Formula; Symmetry; Method; Electronic density of states near the Fermi level (within about 0.4 eV) [states/eV per atom]
tetragonal ZrNi2Si2; I4/mmm; optB88-vdW; 0.607